non-crystalline SiO2, one HF molecule, at the TS, bottleneck of one cell, ring = 10 Si + 10 O, d(bottleneck center–nearest atom) = 2.52 Å in the unperturbed host, guest–host d_min = 2.42 Å for H···O / r2SCAN+rVV10 (remark: a learned potential made the glass; a lower path may be missing) / QTAIM charge of the molecule -0.01 e / bond length r of the molecule 0.934 Å / max. glass-atom displacement 0.41 Å / energy cost of deforming the glass 0.07 eV